formula; space group; system; functional; calculated smallest direct gap [eV]
AuH3Rb4; Fmmm, #69; on the lattice of Cs4AuH3; HSE06; 2.927